Ge₂N₂O in No. 36, (110)-oriented surface, 9.8 Å thick; PBE0@PBE; ionization energy: 7.86 eV
chalcopyrite magnesium silicon nitride in No. 122, (110)-oriented surface, 6.5 Å thick; HSE06@PBE; ionization energy: 6.14 eV
GaAlNAs in No. 156, (112̄0)-oriented surface, 5.3 Å thick; DFT-PBEsol; ionization energy: 5.03 eV
MgZn₂O₃ in No. 44, (010)-oriented surface, 19.4 Å thick; LAK; ionization energy: 6.35 eV
Ca₄AsSbO in No. 107, (100)-oriented surface, 9.1 Å thick; DFT-PBEsol; ionization energy: 2.78 eV
InAlN2 in P3m1, (11-20) surface, 6.7 Å film; DFT-PBE; ionization energy: 5.41 eV
Cs2ClBr in R-3m, (10-10) surface, 4.4 Å film; DFT-PBE; ionization energy: 5.15 eV
LiNbS₃ in No. 161, (112̄0)-oriented surface, 12.6 Å thick; HSE06@PBE; ionization energy: 6.63 eV